According to transition-state theory on rev-vdW-DF2//r2SCAN+rVV10, the reaction Ru(PhEt)(Et-chd) → C16H21Ru* + H* (by C-H scission; Ru(PhEt)(Et-chd) = (1-ethyl-1,4-cyclohexadiene)(ethylbenzene)ruthenium) on bare molybdenum(110) (1.12 nm² slab cell, gas phase at 10 Pa) (remark: this method missed its lab check on sticking probabilities; assumes that the H is carried off; crowded by its periodic images; the adsorbed molecule has a nearly broken bond) has a log10 of the net rate per site in s⁻¹, ignoring competing reactions (150 °C) of 4.2, a log10 of the net rate per site in s⁻¹, ignoring competing reactions (250 °C) of 4.1, a log10 of the net rate per site in s⁻¹, ignoring competing reactions (350 °C) of 4.1 and a log10 of the net rate per site in s⁻¹, ignoring competing reactions (450 °C) of 4.0.

At the transition-state theory on optB88-vdW//r2SCAN+rVV10 level, bis(ethylcyclopentadienyl)ruthenium adsorbed on a full inhibitor layer of acetic acid (bound by AcOH + OH* → C2H3O2* + H2O; 6.7 per nm²) on amorphous HfO2 surface bearing 6.7 OH groups per nm² (supercell area of 1.19 nm²) (remark: not checked against measurements; one patch of a glass that a learned potential made; with estimated vibrations) shows a Arrhenius activation energy of molecular desorption (250 °C) of 0.84 eV, a log10 of the rate constant of molecular desorption in s⁻¹ (150 °C) of 8.2, a log10 of the rate constant of molecular desorption in s⁻¹ (250 °C) of 10.2 and a log10 of the rate constant of molecular desorption in s⁻¹ (350 °C) of 11.5.

According to HSE06 hybrid DFT, interstitial H near the interface of SiO2 on Si0.5Ge0.5(001) strained to Si (1.8 Å into the amorphous SiO2 from interface 1, bonded to 1 Si at charge +1, bonded to 1 Si at charge -1, Fermi level at the VBM of Si0.5Ge0.5, against H2 molecules) (remark: one site in one model; not checked against measurements) has a formation energy (charge +1) of 0.69 eV, a formation energy (charge 0) of 0.46 eV and a formation energy (charge -1) of 0.80 eV.

According to r2SCAN+rVV10//rev-vdW-DF2, the NH adlayer on the Al-terminated Al3Ta(110) surface (A = 1.4 nm²) (remark: not checked against measurements; the surface itself rearranges) has a mean formation energy per adsorbate (10.8 per nm², against NH3(g) and H2(g)) of -0.69 eV, a mean formation energy per adsorbate (12.9 per nm², against NH3(g) and H2(g)) of -0.63 eV and a mean formation energy per adsorbate (15.1 per nm², against NH3(g) and H2(g)) of -0.58 eV.

At the GGA-PBEsol level, polar orthorhombic (Pca21) ZrO2 with uncompensated vacancies on 3.12% of the O sites (stress-free, Zr32O62 cell) (remark: not checked against measurements) shows a mean static permittivity (at fixed strain) of 26.2, a mean optical permittivity of 6.09, a static permittivity along the long axis a (at fixed strain) of 23.1, a static permittivity along b (at fixed strain) of 28.5 and a static permittivity along the polar axis c (at fixed strain) of 27.1.

According to RPBE ΔSCF on r2SCAN+rVV10 geometries, an I atom (bonded to Si, and to Ni of the surface) of intact adsorbed SiI4 on pristine NiAl (110) facet (adsorption density 1.08 nm⁻²) (remark: its lab check passed, but had no case like this; at best metastable, as a reacted form is lower) has a core-level I 3d5/2 binding energy (from the Fermi level, calibrated to one measured line) of 620.18 eV.

At the r2SCAN+rVV10 level, Mo-substitutional Ta in freestanding ML 2H-MoSe2 (remark: such values missed their lab check) shows a transition level above valence band (0/-1) of 0.45 eV, a transition level below conduction band (0/-1) of 1.12 eV and a transition level relative to the vacuum level (0/-1) of -5.13 eV.

At the RPBE ΔSCF on r2SCAN+rVV10 geometries level, an N atom (in C8H24N4Ta; bonded to 2 C and Ta, and to Si of the surface) of reacted Ta(NMe2)5 (split into C8H24N4Ta (on Co and Si) and C2H6N (on Si)) on clean CoSi2(111) surface with Si–Co–Si trilayer termination (adsorption density 0.91 nm⁻²) (remark: its lab check passed, but had no case like this; other products may be lower) shows a core-level N 1s binding energy (from the Fermi level, calibrated to one measured line) of 398.77 eV.

At the PBE0-D3(BJ)/SMD//B3LYP-D4 level, hydrolytic Si–F bond cleavage by aqueous acid (H3O⁺) in the Si(SiH3)3–F cluster model of halogen-etched Si (no further explicit waters, etchant at 1 mol/L, direct path with no adduct) (remark: this method missed its lab check; with so few waters the separated reactants lie too high, so the etchant seems too reactive) shows a Gibbs energy barrier at 25 °C (largest rise from the reactants or any minimum reached first) of 180.7 kJ/mol and a log10 of the Eyring rate per bond in s⁻¹ (25 °C, 1 mol/L of etchant) of -18.9.

At the transition-state theory on optB88-vdW//r2SCAN+rVV10 level, tricarbonyl(trimethylenemethane)ruthenium adsorbed on a full inhibitor layer of acetylacetone (enol) (bound by Hacac → C5H7O2* + ½ H2; 2.7 per nm²) on bare tungsten(110) (supercell area of 1.48 nm²) (remark: not checked against measurements; with estimated vibrations) shows a log10 of the rate constant of molecular desorption in s⁻¹ (150 °C) of 12.0.

At the HSE06 on r2SCAN geometries level, an O atom (bonded to 1 Ga and 3 Zn at 1.81 to 2.09 Å) in amorphous InGaZnO4 cooled from the melt at 3 K/ps (quenched, defect-free, sample ID 2) (remark: such values missed their lab check; a learned potential made the glass; the sign means little, as η is near 1) shows a quadrupole coupling C_Q of ¹⁷O of -3.36 MHz.

At the DD-PBE0 level, oxygen vacancy point defect in non-crystalline Ga2O3 (averaged over sites) (remark: a learned potential made the glass; not checked against measurements; in r2SCAN it would probably ionise first at most sites; a larger cell would probably lower r2SCAN's barrier at most sites) shows a lowest single-hop barrier (charge 0, the vacancy moves) of 2.07 eV.